Compound	Case	Theory	Solution energy of V on the Ta site [eV]	Enthalpy of solution of V substituting for Ta at the solubility limit [eV]	Change in supercell volume on replacing one tantalum atom with vanadium [Å3]
bcc Ta	vanadium dissolved at low concentration	r2SCAN meta-GGA	0.14	0.34	-3.3